Calculated properties

Calculations on the reaction SiH2Cl2(g) → SiHCl2* + H* (dissociative adsorption) at the two atoms of one dimer (bare Si and bare Si) on clean Si(001)-2×1, with one Sb atom just under the site (2.36 nm² cell) with transition-state theory on HSE06-D3(BJ)//r2SCAN+rVV10 (remark: r2SCAN+rVV10 missed its lab check on barriers; its electronic state is in doubt) yield a base-10 logarithm of the rate constant (s⁻¹) at 800 °C, with the adsorbed state as the initial state of 10.9 and a base-10 logarithm of the rate constant (s⁻¹) at 1000 °C, with the adsorbed state as the initial state of 11.1. With r2SCAN-D4//ωB97X-D3(BJ), we obtain for the gas-phase DEA pathway of BH(OH)₂ with BH(OH)⁻ as the ionic fragment and OH as the neutral fragment (remark: not checked against measurements) a 0 K thermochemical threshold energy of 6.24 eV. Calculations on the perfect screw dislocation in Si [Fd-3m] (Burgers vector 1/2⟨110⟩, line along ⟨110⟩, core structure: glide set, reconstructed with a double period, dipole array with cores 19 Å apart) with dielectric-dependent r2SCAN hybrid on r2SCAN geometries (remark: the same calculation in r2SCAN missed its lab check; the lowest core is split in two, so its energy depends on the cell) yield a dislocation core energy difference from the r2SCAN lowest-energy core reconstruction of 0.080 eV/Å. Calculations on the cleavage of the Si–N bond by aqueous HF₂⁻ in the Si(CH₃)(NH₂)₂-NHSiH₃ cluster model of SiCN (3 further explicit waters, etchant at 1 mol/L, associative path) with ωB97M-V/C-PCM//B3LYP-D4 (remark: this method missed its lab check; in ωB97M-V/SMD it lies below a neighboring minimum, so is no barrier from that side) yield a free energy at 25 °C of the second activated complex (2 hydrogen transfers) relative to the sum of the individual reactant free energies of 59.5 kJ mol⁻¹ and a G_rel of the 3rd TS (H transfer, T = 25 °C, zero at separated reactants) of 56.2 kJ mol⁻¹. Calculations on N_O in a-InGaZnO₄ (at an O site originally bonded to Ga at 2.02 Å, In at 2.11 Å, In at 2.16 Å, In at 2.29 Å) with DD-PBE0 (remark: a learned potential made the glass; not checked against measurements, and a related check on crystals missed; one site in one model; includes a lasting rearrangement of the glass) yield a transition level ε(-/+) measured down from the CBM of 1.35 eV and a transition level ε(-/+) measured from the VBM of 2.24 eV. Calculations on N on O's site in amorphous In-Ga oxide (In:Ga = 2:1) (at an O site originally bonded to Ga at 1.92 Å, Ga at 1.93 Å, In at 2.12 Å, In at 2.17 Å, Fermi level at the conduction band minimum, against ½N2 and ½O2) with HSE06 (relaxed in HSE06) (remark: a learned potential made the glass; not checked against measurements, and a related check on crystals missed; one site in one model) yield a charged-state formation energy (q = +1) of 5.85 eV and a charged-state formation energy (q = -1) of 3.89 eV. Calculations on pentamolybdenum trisilicide [I4/mcm] (0.2 at.% excess Si) with RPBE + transition-state theory with r2SCAN vibrations (remark: the same calculation in r2SCAN missed its lab check on diffusion in compounds; a lower path may exist) yield a local Arrhenius slope −k_B ∂ln D/∂(1/T) at 300 °C for net-transport, non-tracer D of whole formula units within the basal plane of 4.78 eV, a lg(D_⊥c/(cm²/s)) for net, non-tracer transport of complete formula units, T = 100 °C of -65.0, a lg(D_⊥c/(cm²/s)) for net, non-tracer transport of complete formula units, T = 300 °C of -42.7 and a lg(D_⊥c/(cm²/s)) for net, non-tracer transport of complete formula units, T = 400 °C of -36.5. Calculations on *CH₃CH₂CH₂CH₃ → *CH₃CH₂CH₂CH₂ + *H on theta-CuAl₂(001) (Al-terminated) with harmonic transition-state theory on RPBE//rev-vdW-DF2 yield a log₁₀(k_−1/s⁻¹), reverse step, per site with θ = 1 for each reacting adsorbate, T = 300 °C of 2.7 and a common logarithm of the reaction probability per molecule striking the surface from the gas at 300 °C of -18.2. Calculations on antipolar orthorhombic (Pbca) ZrO2 with Nb on 12.5% of the cation sites and compensating vacancies on 3.12% of the cation sites (stress-free, one quasi-random Zr27Nb4O64 cell) with r2SCAN+rVV10 yield a volume per cation of 33.23 Å^3. Calculations on the etch step (*Ge)2Ge(OH)2 + H2O(g) → (*Ge)Ge(OH)3 + *GeH (H2O breaking the Ge-Ge back bond; once the site has reacted with 1 H2O) on Si₀.₅Ge₀.₅(100) 2×1 with a single H bonded to each dimer atom (1.22 nm² cell) with r2SCAN+rVV10 (remark: one random arrangement of the alloy) yield a zero-point vibrational energy correction to the barrier from the adsorbed state of -0.18 eV, a ZPE correction to E_TS (referenced to separated reactants) of -0.06 eV, a zero-point energy contribution to the adsorption energy prior to reaction of 0.12 eV and a ΔZPE of reaction (separated reactants → product) of 0.00 eV. With r2SCAN+rVV10, we obtain for the band of the O-H stretch of OH bonded to Ge (4 modes per cell) at the reacting site before the step O-H* + SiMe3(NMe2) → O-SiMe3* + HNMe2 on germanium (100)-(2×1) surface with one OH group and one hydrogen atom per dimer and the groups lined up on one side of the row (1.3 nm² cell) (remark: not checked against measurements; this method's intensities are noisy on Si and Ge, and weak ones by twofold or more) an out-of-plane IR intensity per cell of 71 km/mol. Calculations on the reaction O-H* + MoCl5 → O-MoCl4* + HCl at a full inhibitor layer of butyltrihydroxysilane (bound by Si(nBu)(OH)3 + H* → SiC4H11O2* + H2O; 2.8 per nm²), less one molecule per cell, on a-SiO₂ slab with 4.1 surface OH per nm² (1.45 nm² cell) with HSE06-D3(BJ)//r2SCAN+rVV10 (remark: not checked against measurements; one patch of a glass that a learned potential made; the slab has a lower form) yield a ΔE_TS (vs. separated reactants) of -0.27 eV, an activation energy from the adsorbed state of 1.18 eV, a TS energy on the inhibited surface relative to that on the uninhibited surface, each at its best site of 0.24 eV, a reaction energy before product desorption, relative to the separated reactants of -0.51 eV and a reaction energy from the separated reactants to the separated products of -0.07 eV. With HSE, we obtain for the point defect Nᵢ in zinc monoxide (charge +2, spin 1/2, about Cs symmetry, nucleus: N with 2 O at 1.33 to 1.36 Å and 1 Zn at 1.97 Å, part of the defect and with the most spin) (remark: this charge is never the stable one) an isotropic ¹⁴N hfcc of 44.9 MHz, an axial part b of the ¹⁴N hyperfine interaction (A∥ = a_iso + 2b) of 41.1 MHz, a ¹⁴N quadrupole coupling constant e²qQ/h of 5.07 MHz, an asymmetry parameter η of 0.41, a N↑ − N↓ in the atom's Voronoi cell of 0.660 electrons and a l = 0 projected spin population in the atom's PAW sphere of 0.024 electrons. Calculations on the reaction Cu* + TiF4(g) → [1 Ti in Cu's place, with 3 F adsorbed]* + CuF(g) at a top Cu atom (originally bonded to 1 O) on bare Cu2O(111) (1.24 nm² cell) with RPBE//r2SCAN+rVV10 (remark: not checked against measurements; a state may be metastable; its electronic state is in doubt; the new atom lies far from the old one's site) yield a conversion reaction energy of 1.48 eV. With r²SCAN, we obtain for polar orthorhombic (Pca21) HfO2 with Al on 12.5% of the cation sites, Ti on 6.25% of the cation sites and compensating vacancies on 3.12% of the O sites (stress-free, one quasi-random Hf26Al4Ti2O62 cell, single domain, axis 1 the long one and 3 along the polarization as counted from fluorite) (remark: not checked against measurements; the polar phase is strongly distorted) an elastic stiffness coefficient c44 (Voigt notation) of 70 GPa, an elastic stiffness coefficient c55 (Voigt notation) of 27 GPa and an elastic stiffness coefficient c66 (Voigt notation) of 79 GPa. With RPBE//rev-vdW-DF2, we obtain for CH₂CCCCH₂ on the Ru/Si-terminated CsCl-type RuSi(110) surface (remark: the same calculation in rev-vdW-DF2 missed its lab check) an E_ads (negative if bound) of -0.91 eV and a formation energy referenced to gas-phase CH₄ and H₂ of 8.50 eV.